DFT results

r2SCAN+U predicts that Mo2EuFrO8 (P-3m1) has an electron mass (in the ab plane) of 6.7 m_e.
DFT-r2SCAN predicts that GaNa3F6 (R-3) has an electron mass (in the ab plane) of 0.58 m_e and an electron mass (along c) of 0.57 m_e.
r2SCAN+rVV10 predicts that β-InI3O9 has an electron mass (in the ab plane) of 1.0 m_e and an electron mass (along c) of 1.0 m_e.
r2SCAN+rVV10 predicts that Pt3PdS8 (R-3m) has an electron mass (in the ab plane) of 0.40 m_e and an electron mass (along c) of 0.43 m_e.
DFT-r2SCAN predicts that Ca3Fe2N4 (Imm2) has an electron mass (along c) of 0.91 m_e, an electron mass (along b) of 2.6 m_e and an electron mass (along a) of 6.9 m_e.
r2SCAN+rVV10 gives Bi3Te4O10Cl5 (C2/m) an electron mass (along b) of 0.28 m_e, an electron mass (at 2° from a) of 1.2 m_e and an electron mass (at 2° from the normal to the ab plane) of 7.7 m_e.
r2SCAN+rVV10 predicts that GaYK2Br6 (R3) has an electron mass (in the ab plane) of 1.1 m_e and an electron mass (along c) of 0.94 m_e.
r2SCAN+rVV10 gives KAc2US6 (R3) an electron mass (in the ab plane) of 14 m_e and an electron mass (along c) of 10 m_e.
r2SCAN+rVV10 gives Rb3NaAu2Sb2 (Pm) an electron mass (along b) of 0.18 m_e, an electron mass (at 19° from c) of 0.61 m_e and an electron mass (at 19° from the normal to the bc plane) of 0.78 m_e.
r2SCAN+rVV10 predicts that BiSe2 (C2/m) has an electron mass (at 2° from a) of 0.11 m_e, an electron mass (along b) of 0.28 m_e and an electron mass (at 2° from the normal to the ab plane) of 0.37 m_e.
r2SCAN+rVV10 predicts that MnLa4Se7 (Cm) has an electron mass (along b) of 0.41 m_e, an electron mass (along a) of 0.71 m_e and an electron mass (normal to the ab plane) of 1.8 m_e.
r2SCAN+U predicts that Fe3KF9 (Amm2) has an electron mass (along a) of 38 m_e and an electron mass (along c) of 39 m_e.
r2SCAN+rVV10 predicts that NpCaLi2Br8 (P-1) has an electron mass (at 2° from c) of 4.8 m_e and an electron mass (at 16° from [1−10]) of 30 m_e.
r2SCAN+rVV10 gives AgCaSbTe3 (P21/m) an electron mass (along b) of 0.14 m_e, an electron mass (at 3° from a) of 0.34 m_e and an electron mass (at 3° from the normal to the ab plane) of 3.3 m_e.
r2SCAN+rVV10 gives CeRbS2 (R-3m) an electron mass (in the ab plane) of 2.8 m_e and an electron mass (along c) of 1.9 m_e.
r2SCAN+rVV10 gives C10H10O7 (P-1) an electron mass (at 6° from a) of 2.9 m_e, an electron mass (at 21° from c) of 5.3 m_e and an electron mass (at 6° from the normal to the ac plane) of 16 m_e.